Calculated properties

* orthorhombic Y2Mo3O12 in Pbcn: r2SCAN total magnetic moment per atom 0.00 μB/atom
* Ag2CuPSe4 in I-42m: r2SCAN+rVV10 total magnetic moment per atom 0.00 μB/atom